Computed values

r²SCAN+U run on Sr2SnWO6 (P21), no spin finished: crystallographic density Dx = 6.29 g/cm3
GGA-PBE run on triclinic Hf1 O5 W1 (P-1, triclinic) finished: cell volume per atom = 12.6 Å³/atom
r²SCAN run on rhombohedral Au1 K1 Te1 (R3m, rhombohedral) finished: crystallographic density Dx = 5.91 g/cm3, density of states at the Fermi level = 0.026 per eV per atom
r²SCAN run on LiMn3O4 (P-4m2) finished: largest atomic magnetic moment = 3.88 μ_B, spontaneous magnetization = 0.00 T, Fermi-level spin polarization magnitude = 0.0 %, ferromagnetic stabilization energy relative to the lowest competing magnetic order = -76.1 meV per magnetic atom
PBEsol+DMFT at 600 K with a fixed double counting run on orthorhombic B4 Co6 Hf1 La1 (Pmmm, orthorhombic) finished: smaller of the magnetic-ion shares of the valence and conduction band edge states in DMFT, taken as 0 when no gap exists or a wide band sets it = 0.0 %
r²SCAN run on orthorhombic Ge3 Ho1 Ni1 (Cmmm, orthorhombic) (remark: 4f moments left out) finished: net magnetic moment μ = 0.00 μ_B/atom
r²SCAN+rVV10 run on monoclinic Al2 O6 Sb1 Tl1 (C2/m, monoclinic) finished: crystallographic density Dx = 5.37 g/cm3, E_coh per atom = 5.27 eV per atom
r²SCAN+U+rVV10 run on tetragonal Ba1 Cd1 Co2 O5 (P4/mmm, tetragonal) finished: crystallographic density Dx = 6.78 g/cm3, density of states at the Fermi level = 0.359 per eV per atom
GGA-PBE run on hexagonal Be2 C2 Mo1 (P6_3/mmc, hexagonal) finished: modulus of rigidity = 234 GPa, modulus of elasticity in tension = 542 GPa
HSE run on monoclinic Lu2 O9 Pr4 (C2/m, monoclinic) (remark: 4f levels left out) finished: calculated E_gap = 4.89 eV
r²SCAN+rVV10 run on monoclinic Co1 Ta8 Te1 (C2/m, monoclinic) finished: crystallographic density Dx = 14.48 g/cm3, formation energy with respect to competing phases = 177 meV/atom, E_coh per atom = 7.38 eV per atom, density of states at the Fermi level = 0.89 per eV per atom
r²SCAN+rVV10 run on TlCuHfTe3 (P21/m) finished: heat of formation = -0.62 eV per atom
r²SCAN run on rhombohedral Ru4 Si3 Te1 (R3, rhombohedral), spin polarisation off finished: heat of formation = -0.26 eV per atom
r²SCAN+U run on FeSO4 (I-4) finished: net magnetic moment μ = 0.00 μ_B/atom
GGA-PBE run on cubic Be5 Fe1 (F-43m, cubic) finished: cell volume per atom = 8.2 Å³/atom
r²SCAN run on RbTaS3 (Cmc21) finished: net magnetic moment μ = 0.00 μ_B/atom